DFT results

## amorphous InGaZnO4 of low density (5.24 g/cm³), O atom (bonded to 2 Ga and 1 Zn; 3.88 Å from the defect) at interstitial H (charge -1; as H on metal; nearest metals Ga at 1.5 Å, Zn at 2.7 Å, Ga at 2.8 Å, Ga at 3.0 Å and In at 3.0 Å)
DFT (r2SCAN) results
remark: such values missed their lab check; a learned potential made the glass; usually not the lowest form at this charge
quadrupole coupling C_Q of ¹⁷O: 4.91 MHz
field-gradient asymmetry η: 0.75